We ran optPBE-vdW on the (110) tetragonal LaYInGa surface (P4mm) (t<sub>film</sub> = 10.4 Å) and found that its vacuum work function is 3.4 eV.
We ran optB88-vdW on the (010) orthorhombic TiMoAl<sub>2</sub> surface (Imm2) (t<sub>film</sub> = 10.5 Å) and found that its vacuum work function is 4.4 eV.
When the (100) orthorhombic ordered Mn<sub>2</sub>Ga<sub>0.5</sub>Al<sub>0.5</sub> surface (Cmmm) (t<sub>film</sub> = 5.8 Å) is calculated with HSE06, the vacuum work function is 4.3 eV.
When the (010) orthorhombic In<sub>2</sub>Sn<sub>5</sub> surface (Immm) (t<sub>film</sub> = 11.2 Å) is calculated with HSE12, the vacuum work function is 4.1 eV.
When the (100) tetragonal ZnAl surface (P4/nmm) (t<sub>film</sub> = 7.0 Å) is calculated with HISS, the vacuum work function is 3.9 eV.
When the (111) cubic Ca<sub>2</sub>Rh surface (Fm-3m) (t<sub>film</sub> = 15.7 Å) is calculated with MS0, the vacuum work function is 2.6 eV.
We ran HSE12s on the (010) monoclinic Sr<sub>2</sub>Ag<sub>2</sub>In surface (C2/c) (t<sub>film</sub> = 12.2 Å) and found that its vacuum work function is 2.9 eV.
We ran r2SCAN on the (101) tetragonal ThCuPO surface (P4/nmm) (t<sub>film</sub> = 10.5 Å) and found that its vacuum work function is 4.0 eV.
When the (10-10) hexagonal MgNi<sub>2</sub>In surface (P6<sub>3</sub>/mmc) (t<sub>film</sub> = 11.1 Å) is calculated with HSEsol, the vacuum work function is 4.4 eV.
We ran r2SCAN+SOC on the (11-20) surface of LaYBi2 (R-3m) (6.8 Å film) and found that its vacuum work function is 3.5 eV.
When the (110) tetragonal PdAuIn<sub>2</sub> surface (P4/mmm) (t<sub>film</sub> = 4.7 Å) is calculated with PBEsol (remark: doubtful: the k-mesh, or the interpolation on it, may be too coarse), the vacuum work function is 4.5 eV.
When the (110) tetragonal Pt<sub>2</sub>Au surface (I4/mmm) (t<sub>film</sub> = 9.9 Å) is calculated with PBEsol, the vacuum work function is 5.7 eV.
We ran HSE06 on the (100) surface of Fe8Si (I4/mmm) (10.9 Å film) (remark: doubtful) and found that its vacuum work function is 3.7 eV.
When the (001) orthorhombic Mg<sub>3</sub>Pd<sub>3</sub>Ga<sub>2</sub> surface (Cmcm) (t<sub>film</sub> = 13.1 Å) is calculated with HSE06, the vacuum work function is 4.3 eV.
We ran HSE06+D3(BJ) on a two-dimensional structure of monoclinic Hf<sub>2</sub>VS<sub>4</sub>Te<sub>2</sub> (C2/m) (1-layer-thick film) and found that its vacuum work function is 6.1 eV.
When the (110) orthorhombic WPd<sub>4</sub>Au surface (Pmmm) (t<sub>film</sub> = 9.1 Å) is calculated with MS-PBEl, the vacuum work function is 4.9 eV.
We ran PBEsol on the (100) tetragonal AgCu<sub>4</sub> surface (P4/nmm) (t<sub>film</sub> = 10.8 Å) and found that its vacuum work function is 4.5 eV.
We ran r2SCAN-L on the (010) orthorhombic ScCoP surface (Pnma) (t<sub>film</sub> = 9.3 Å) and found that its vacuum work function is 3.9 eV.
We ran PBEsol on the (010) orthorhombic CuZn<sub>3</sub>Ga surface (Cmcm) (t<sub>film</sub> = 11.5 Å) and found that its vacuum work function is 4.3 eV.
We ran PBEsol on the (11-20) rhombohedral TiNbMo<sub>4</sub>Ru<sub>2</sub> surface (R-3m) (t<sub>film</sub> = 6.6 Å) and found that its vacuum work function is 4.7 eV.
We ran PBEsol on the (010) orthorhombic ZrMoN<sub>2</sub> surface (Pnma) (t<sub>film</sub> = 4.5 Å) and found that its vacuum work function is 3.7 eV.
We ran PBEsol on a (11-20) film of Ba2AuCu (about 9 Å thick, with Li for the outermost Au) and found that its vacuum work function is 2.6 eV.
We ran SCAN+rVV10 on the (001) monoclinic Pd<sub>7</sub>InSb<sub>2</sub>As<sub>2</sub> surface (C2/m) (t<sub>film</sub> = 15.1 Å) and found that its vacuum work function is 4.8 eV.
We ran r2SCAN on a (110) surface slab of Ni<sub>3</sub>InAl<sub>2</sub> (thickness ≈ 8 Å, indices referred to the ordered cell) and found that its vacuum work function is 4.7 eV.
We ran HSE06 on the (010) monoclinic Au<sub>9</sub>Sn surface (C2/m) (t<sub>film</sub> = 8.3 Å) and found that its vacuum work function is 4.9 eV.
When the (001) orthorhombic PuPt surface (Cmcm) (t<sub>film</sub> = 4.2 Å) is calculated with PBEsol+SOC, the vacuum work function is 3.5 eV.
We ran HISS on a (101) film of SrNi4Sn2 (about 8 Å thick, with Pd for the outermost Ni) and found that its vacuum work function is 3.7 eV.
We ran HSE06 on the (11-20) trigonal IrNi<sub>2</sub>Sb<sub>6</sub> surface (P-31m) (t<sub>film</sub> = 13.3 Å) and found that its vacuum work function is 4.8 eV.
When a (100) surface slab of Sc<sub>5</sub>SbSe<sub>5</sub> (thickness ≈ 12 Å, indices referred to the ordered cell) is calculated with PBEsol, the vacuum work function is 3.8 eV.
We ran mBEEF on a (010) film of Co5NiGa6 (about 12 Å thick ({110} on the underlying cubic axes), with Rh for the outermost Co) and found that its vacuum work function is 4.9 eV.
We ran LDA on the (100) monoclinic LaPdCuSn<sub>2</sub> surface (P2<sub>1</sub>/m) (t<sub>film</sub> = 9.1 Å) and found that its vacuum work function is 4.3 eV.
We ran r2SCAN on the (100) surface of V7Sn (I4/mmm) (4.3 Å film) and found that its vacuum work function is 4.3 eV.